Computed values

Gd3OsAl3Ge2 in P-62m
functional: r2SCAN
reflectance dip wavelength: 560 nm
R_min at the reflectivity dip: 45 %

YAgOS in R-3m
functional: r2SCAN
m*_DOS (electrons): 0.47 m_0
effective density of states in the conduction band at room temperature: 8e+18 cm^-3
splitting between the lowest and second-lowest conduction bands: 2.12 eV
hole effective mass: 1.5 m_0
density-of-states mass m_d* for holes: 3.2 m_0
VB effective density of states at room temperature: 1.4e+20 cm^-3

K2AgUCl8 in P2/m
functional: r²SCAN+U
net spin moment: 0.08 μ_B/atom

EuRuOsP2 in I-4m2
functional: r2SCAN
400–700 nm absorption cross section per volume of a sphere in water in the small-particle limit: 16 μm²/μm³
700–1350 nm absorption cross section per volume of a sphere in water in the small-particle limit: 7.2 μm²/μm³